First-principles data

the gas-phase dissociation BBr3 → BBr2 + Br / B2GP-PLYP-D3(BJ)//ωB97X-D3(BJ) (remark: not checked against measurements) / D_0 4.19 eV
orthorhombic titanium disilicide (TiSi2) (#70), B trapped at a vacancy of Ti, B coordinated by 4 Si and 2 Ti, vacancy formation energy included, B referenced to α-rhombohedral boron and removed Ti to elemental Ti / r²SCAN+rVV10 on rescaled r²SCAN geometries (remark: not checked against measurements) / solution energy without ZPE correction 4.55 eV
ZnInGaO4 (R3m), W on Ga's site, ordered model, charge +3, no free-carrier scattering, 1e20 defects/cm³ / r²SCAN + T-matrix and Boltzmann transport (remark: this method missed its lab check on dopants that give free carriers; the real, disordered material conducts heat much less well) / average defect scattering rate of 0.5 THz phonons from mass contrast alone 0.016 ns⁻¹ / average defect scattering rate of 1 THz phonons from mass contrast alone 0.27 ns⁻¹ / average defect scattering rate of 1.5 THz phonons from mass contrast alone 1.8 ns⁻¹ / average defect scattering rate of 2 THz phonons from mass contrast alone 7.2 ns⁻¹ / average defect scattering rate of 3 THz phonons from mass contrast alone 16 ns⁻¹ / average defect scattering rate of 4 THz phonons from mass contrast alone 45 ns⁻¹
amorphous HfO2 with 6.7 OH per nm², pentanenitrile adsorbed, 1.19 nm² cell / optB88-vdW//r²SCAN+rVV10 (remark: not checked against measurements; one patch of a glass that a learned potential made) / ΔE_ads for the molecularly adsorbed state (negative = stable) -1.19 eV
gas-phase dissociation MoO2Cl(OiPr)⁻ → MoO2Cl + OiPr⁻ / ωB97M-V//ωB97X-D3(BJ) (remark: not checked against measurements) / energy change on dissociation at 0 K 4.50 eV
BH2Cl/Ir(111) adsorption system / rev-vdW-DF2 (remark: this method missed its lab check) / adsorption energy E_ads (negative = bound) -2.07 eV / ΔEf (vs. BH3(g), HCl(g), H2(g)) -3.02 eV
AlH2(EtCp) adsorbed on Al/Ni-terminated NiAl(110) / RPBE//rev-vdW-DF2 (remark: the same calculation in rev-vdW-DF2 missed its lab check; some starts fell apart, so it may be short-lived) / adsorption energy E_ads (negative = bound) -1.24 eV / energy of formation from Al(s), CH4(g) and H2(g) 7.41 eV
6.25 cat% Al-doped polar orthorhombic HfO2 (Pca21) with charge-compensating vacancies on 1.56% of the oxygen sites and dopants sequentially filling neighboring cation layers perpendicular to the c axis, fully relaxed Hf30Al2O63 supercell, single-domain, x_1 along the long axis and x_3 along P, with P referenced to fluorite / r²SCAN+rVV10 (remark: not checked against measurements) / stiffness tensor element c44 85 GPa / stiffness tensor element c55 79 GPa / stiffness tensor element c66 126 GPa
hcp Ru (P63/mmc), Ni migration by the vacancy mechanism, path: the lowest for long-range travel, on Ru's site, paired with a vacancy of Ru / r²SCAN (remark: a rival form or path lies close; the same calculation in PBEsol missed its lab check) / volume of migration, defined as +∂Em/∂p 2.1 Å^3 / ∂Em/∂ε_biax in the (001) plane, tensile strain positive -42 meV/% / minimum strain derivative of the migration barrier over orientations, uniaxial stress along [100] (tensile strain positive) -41 meV/% / largest (most positive) strain coefficient of the migration energy among orientations, under uniaxial tension along [100] 33 meV/%
transition state 1 of the aqueous Si(NHSiH3)2(NH2)-NH2 + H3PO4 reaction (Si-N cleavage, silicon nitride cluster model), 3 further explicit waters, etchant at 1 mol/L, associative path; at this point: Si-O forms and H transfer / ωB97M-V/SMD//B3LYP-D4 / WBI of the Si–N bond to the leaving group 0.53 / IAO charge on the central Si atom 1.77 e / charge of the departing N atom in the intrinsic atomic orbital basis -0.77 e / Wiberg bond index (WBI) for the incipient Si–O bond 0.06
interstitial H in amorphous In-Ga-Zn oxide (In:Ga:Zn = 3:2:1) / HISS (remark: a learned potential made the glass; leaves out levels buried in the valence band) / SD over sites of the filled KS level of H, q = -1 0.21 eV
Ga2O3 in the amorphous phase, Ga atom (bonded to 4 O at 1.80 to 1.89 Å) (the lower in coupling of 2 such), defect-free quenched configuration #3 / r²SCAN (remark: such values missed their lab check; a learned potential made the glass) / ⁷¹Ga quadrupolar coupling constant C_Q -18.9 MHz / asymmetry ηQ of the quadrupole coupling tensor 0.89
α-cristobalite SiO2(101) with 4.9 single silanols per nm², band of the torsion of OH bonded to Si (2 modes per cell) at the reacting site after the step O-H* + Hf(OMe)4 → O-Hf(OMe)3* + MeOH, 1.6 nm² cell / r²SCAN+rVV10 (remark: such values missed their lab check in r2SCAN+rVV10; the product may have lower forms) / lowest harmonic frequency in the band 778 cm^-1 / ν̃_harm of the band's highest-wavenumber component 794 cm^-1
clean monoclinic ZrO2(-111), ordered monolayer of the alcohol C18H38O (R-OH → RO* + H*, R = octadecyl, H* on a surface anion), surface density 4.51 molecules per nm², 2 in each cell / rev-vdW-DF2 (remark: this kind of calculation missed its lab check; such changes were mostly too negative; protons moved, so the layer isn't quite the equation's product) / vacuum level shift ΔE_vac on coating, excluding band bending -1.25 eV
β-Si3N4(0001) with 6.0 NH2 and 6.0 NH per nm², reaction N-MoF5* + N2H4 → N-MoF4(NHNH2)* + HF (co-reactant's ligand exchange; following N-H* + MoF6 → N-MoF5* + HF; the grafted Mo is bonded to one N of the surface; one surface proton has also moved), 1.50 nm² cell / r²SCAN+rVV10 / ZPE contribution to the adsorption energy of the precursor state before reaction 0.14 eV / ZPE correction to the reaction energy, separated reactants → separated products -0.05 eV
non-crystalline In–Ga–Zn oxide with [In]:[Ga]:[Zn] = 2:1:3, In atom (bonded to 6 O at 2.12 to 2.51 Å), defect-free quenched configuration #2 / r²SCAN (remark: such values missed their lab check, which had only other elements; a learned potential made the glass) / C_Q(¹¹⁵In) 211 MHz / asymmetry ηQ of the quadrupole coupling tensor 0.34
non-crystalline In–Ga–Zn oxide with [In]:[Ga]:[Zn] = 2:2:1, In atom (bonded to 5 O; to 6 O without the defect; 3.29 Å from the defect) at interstitial H (charge -1; as a hydroxyl; nearest metals Ga at 2.4 Å, Zn at 2.4 Å, Ga at 2.6 Å, In at 2.8 Å and Zn at 2.9 Å) / LAK on r²SCAN geometries (remark: such values missed their lab check, which had only other elements; a learned potential made the glass; it may ionize in a larger cell; metals trap two of the electrons, and in HSE06 such forms are almost never as stable as charge +1) / C_Q(¹¹⁵In) 270 MHz
the first transition state in the aqueous cleavage of the Si-C bond of SiF-CH2 at a corner of the cage Si4(CH2)6, whose other corners bear H (a cluster model of SiC) by HF, 3 further explicit waters, etchant at 1 mol/L, associative path; at this point: Si-F forms and 2 H transfers / B3LYP-D4/C-PCM (remark: a structure keeps a stray imaginary mode) / Si–C(leaving group) distance 1.968 Å / imag. freq. (abs. value) 103 cm^-1 / length of the partially formed Si-F bond 1.816 Å / angle between the forming bond and the leaving-group bond 167 degrees
amorphous In-Zn oxide (In:Zn = 2:1), O atom (bonded to 3 In; 3.06 Å from the defect) at interstitial H (charge -1; as a hydroxyl; nearest metals In at 2.5 Å, In at 2.8 Å, In at 2.8 Å, In at 3.1 Å and In at 3.4 Å) / LAK on r²SCAN geometries (remark: such values missed their lab check; a learned potential made the glass; metals trap two of the electrons, and in HSE06 such forms are almost never as stable as charge +1; includes a lasting rearrangement of the glass) / C_Q(¹⁷O) 3.02 MHz
WO2Cl2···HCOOH precursor complex on the gas-phase protolysis pathway to WO2(HCOO)Cl + HCl, total electron spin 0 / ωB97X-D3(BJ) / W-Cl bond length (bond that breaks during the reaction) 2.27 Å / bond order (Mayer) of the W–Cl bond broken on going from reactants to products 1.08 / H-O bond length (bond that breaks during the reaction) 1.00 Å / bond order (Mayer) of the H–O bond broken on going from reactants to products 0.89 / separation of the tungsten and oxygen atoms between which the reaction forms a bond 2.40 Å / Mayer bond order (MBO) of the W–O bond created during the reaction 0.24
clean Al(111) surface, N atom (bonded to 2 H, and to 2 Al of the surface) of intact adsorbed NH2, adsorbed at an areal density of 0.91/nm² / r²SCAN+rVV10 / internuclear distance of the nitrogen-hydrogen bond 1.02 Å / length of the N-Al bond to the substrate 2.00 Å / vertical offset Δz from the highest non-H atom of the pre-adsorption surface 1.7 Å
AlH(N(CH3)3) on Mo(110) / rev-vdW-DF2 (remark: this method missed its lab check) / formation energy taking Al(s), CH4(g), NH3(g) and H2(g) as the reference states 0.15 eV
cleavage of the Si–Ge bond by HF in water for the SiH2F-GeH3 cluster model of SiGe, 3 additional explicit water molecules, 1 M etchant, associative mechanism / ωB97M-V/SMD//B3LYP-D4 (remark: this method missed its lab check) / ΔGPC relative to isolated reactants (T = 25 °C) -78.9 kJ/mol
clean W(110) surface, reaction HfCp(OMe)3 → C8H13HfO3* + H* (by C-H scission; HfCp(OMe)3 = (cyclopentadienyl)trimethoxohafnium) at a full inhibitor layer of (dimethylamino)trimethylsilane (bound by SiMe3(NMe2) → SiC5H14N* + ½ H2; 2.0 per nm²), less one molecule per cell,, cell footprint 1.48 nm² / r²SCAN+rVV10 / Bader charge of the reacting C atom at the transition state -0.49 e / Bader charge of the reacting H atom at the transition state -0.11 e